InAsS3 (Cmc21), Ni on As's site, in the growth that favours it most
functional: r²SCAN+rVV10 with HSE06 band edges
formation energy with the Fermi level at midgap: 0.33 eV

(010)-oriented Ge7Si25 surface (P1), Ge2Si6 termination above GeSi7 and, on the other side, Ge2Si6 termination above Ge2Si6 and GeSi7
functional: r2SCAN
mean specific surface energy: 1.54 J m-2
half the trace of the mean surface stress tensor (tensile positive): 0.2 N/m